With PBEsol, we obtain for a neutral Zn vacancy (next to 4 S) in Zn3S2Se [P3m1] (24-atom cell) (remark: doubtful: the moment doesn't fit the electron count, so bands are partly filled on this k-mesh) a net spin magnetization integrated over the cell of 0.774 μB and a maximum site-projected spin moment of 0.094 μB.